Simulation summary

isolated neutral Ne–Ba diatomic system, lowest potential curve found, separated-atom asymptote set to zero by scalar-relativistic r2SCAN (remark: not checked against measurements; the basis may hold a barely bound electron too tightly) => energy relative to the separated atoms at R = 0.35 Å 2792.6 eV
isolated neutral Tc–Sb diatomic system, lowest potential curve found, separated-atom asymptote set to zero by scalar-relativistic r2SCAN (remark: not checked against measurements; r2SCAN's free Tc atom has a configuration that isn't the lowest in CCSD(T)) => energy relative to the separated atoms at R = 1.8 Å 6.300 eV, energy relative to the separated atoms at R = 2 Å 0.648 eV, energy relative to the separated atoms at R = 2.2 Å -1.677 eV, energy relative to the separated atoms at R = 2.4 Å -2.363 eV